Calculated properties

| Formula | Space group | System | Theory | Remark | Result |
|---|---|---|---|---|---|
| Hf6GaSi | P-6m2 | - | r2SCAN | - | density of states within about 0.2 eV of the Fermi level 0.452 states/eV per atom |
| Ca6AlSnO2 | Fm-3m | +1.5% biaxial strain in the (001) plane | r2SCAN | - | density of states within about 0.2 eV of the Fermi level 0.503 states/eV per atom; energy relative to the unstrained cell 2.157 meV/atom; mean in-plane stress, positive in tension 1.067 GPa |
| Hf2VS6 | R-3, No. 148 | (0001) biaxial strain, ε = +1.5% | r2SCAN+D3(BJ) | - | density of states within about 0.2 eV of the Fermi level 0.382 states/eV per atom; spin polarisation near the Fermi level 90.24 %; largest spin moment on one atom 1.239 μB |
| WGaF6 | F-43m | - | SOGGA | - | density of states within about 0.2 eV of the Fermi level 1.756 states/eV per atom |
| Ti2TaVGe2 | Immm, No. 71 | - | HSEsol+SOC | - | density of states within about 0.2 eV of the Fermi level 0.368 states/eV per atom |
| Ni2CuAl5 | Imm2, No. 44 | - | LDA | - | density of states within about 0.2 eV of the Fermi level 0.385 states/eV per atom |
| LaLi3Al2 | P6/mmm | +1% uniaxial strain along [11-20], other dimensions held | sX-LDA | doubtful: the cells may differ in a second way, such as a distortion that only some of them made, so their differences needn't come from the stated change | density of states within about 0.2 eV of the Fermi level 0.647 states/eV per atom |
| MnSn | C2/m, No. 12 | - | PBEsol | - | density of states within about 0.2 eV of the Fermi level 0.648 states/eV per atom; spin polarisation near the Fermi level -37.12 %; shear modulus (Hill average) 65.70 GPa; Young's modulus (Hill average) 163.4 GPa; largest spin moment on one atom 2.572 μB; Poisson's ratio (Hill average) 0.244 |
| SrMnAs | P4/nmm, No. 129 | at a pressure of 4.5 GPa | PBEsol | - | density of states within about 0.2 eV of the Fermi level 0.449 states/eV per atom; spin polarisation near the Fermi level -33.56 %; shear modulus (Hill average) 30.14 GPa; Young's modulus (Hill average) 74.21 GPa; elastic constant C11 135.7 GPa; elastic constant C12 74.60 GPa |
| Ti5Ru3 | P4/mmm, No. 123 | (100) biaxial strain, ε = +1.6% | HSE12s | - | density of states within about 0.2 eV of the Fermi level 0.577 states/eV per atom |
| LiCu3 | Pm-3m, No. 221 | same cell size and shape as AuCu3 | WC | - | density of states within about 0.2 eV of the Fermi level 0.329 states/eV per atom; shear modulus (Hill average) 26.55 GPa; Young's modulus (Hill average) 68.81 GPa; elastic constant C11 71.02 GPa; elastic constant C12 48.79 GPa; elastic constant C44 46.92 GPa |
| Zr3Co2Cu3 | P-62m | - | LAK | - | density of states within about 0.2 eV of the Fermi level 0.840 states/eV per atom |
| Mg2TaSe3 | P-3m1, No. 164 | - | r2SCAN | - | density of states within about 0.2 eV of the Fermi level 0.331 states/eV per atom; shear modulus (Hill average) 44.87 GPa; Young's modulus (Hill average) 114.9 GPa; elastic constant C11 139.8 GPa; elastic constant C12 49.59 GPa; elastic constant C13 67.22 GPa |
| Ge2PbSe2Te2 | C2/m, No. 12 | - | mBEEF | - | density of states within about 0.2 eV of the Fermi level 0.407 states/eV per atom |
| Co3NiAl2 | Cm, No. 8 | (100) biaxial strain, ε = -0.8% | HSEsol | - | density of states within about 0.2 eV of the Fermi level 0.270 states/eV per atom; spin polarisation near the Fermi level -15.36 %; largest spin moment on one atom 1.788 μB |
| Ru2Pd3Pt3 | C222, No. 21 | - | r2SCAN | - | density of states within about 0.2 eV of the Fermi level 1.295 states/eV per atom |
| cubic perovskite PbVO3 | - | - | AM05+U | - | density of states within about 0.2 eV of the Fermi level 0.315 states/eV per atom; spin polarisation near the Fermi level 100 %; largest spin moment on one atom 1.188 μB |
| ScPt5Sb | P4/mmm, No. 123 | [100] axis strained uniaxially by +2.4% | PBEsol | - | density of states within about 0.2 eV of the Fermi level 0.157 states/eV per atom; energy relative to the unstrained cell 5.021 meV/atom; uniaxial stress, positive in tension 4.029 GPa |
| Fe4ZnGa3 | R-3m | -1.6% uniaxial strain along [1-100] | PBEsol | - | density of states within about 0.2 eV of the Fermi level 1.182 states/eV per atom; spin polarisation near the Fermi level -74.35 %; largest spin moment on one atom 1.297 μB; energy relative to the unstrained cell 1.886 meV/atom; uniaxial stress, positive in tension -3.330 GPa |
| La3Cu2Ge4 | C2/m, No. 12 | [100] axis strained uniaxially by +1.2% | r2SCAN | - | density of states within about 0.2 eV of the Fermi level 0.428 states/eV per atom; energy relative to the unstrained cell 1.068 meV/atom; uniaxial stress, positive in tension 1.444 GPa |
| L21 FeCo2Ga | - | at a pressure of 6 GPa | LDA | - | density of states within about 0.2 eV of the Fermi level 0.391 states/eV per atom; mean Fermi velocity 4.661 10⁵ m/s; spin polarisation near the Fermi level 11.63 %; largest spin moment on one atom 2.612 μB |
| Pt7Al | Fm-3m, No. 225 | same cell size and shape as Hg7Al | WC | - | density of states within about 0.2 eV of the Fermi level 2.222 states/eV per atom |
| Mo2S3 | P21/m, No. 11 | (001) biaxial strain, ε = +2.25% | PBEsol | doubtful: the average over energy may be far from the value at the Fermi level itself, and can even change the other way | density of states within about 0.2 eV of the Fermi level 0.407 states/eV per atom |
| LaSm3N4 | Pm-3m, No. 221 | [110] axis strained uniaxially by -1.2% | PBEsol | doubtful: the average over energy may be far from the value at the Fermi level itself, and can even change the other way | density of states within about 0.2 eV of the Fermi level 2.475 states/eV per atom |